{"formula": "dissociation step *RuH(PF3)3 → *RuH(PF3)2 + *PF3 on the (0001) facet of Ru", "xc": "harmonic transition-state theory on rev-vdW-DF2", "remark": "this method missed its lab check on barriers; an earlier saddle may be higher", "log10 of the forward rate constant in s⁻¹ (200 °C)": 8.0, "log10 of the forward rate constant in s⁻¹ (300 °C)": 8.8, "log10 of the forward rate constant in s⁻¹ (400 °C)": 9.4}
{"formula": "gas-phase reaction HF → F + H", "xc": "a collision-limit estimate on CCSD(T)//PBE0-D3(BJ) with Lindemann falloff", "remark": "not checked against measurements", "log10 of an upper bound on the rate constant in s⁻¹ (300 °C, in 100 Pa of N2)": -44.2}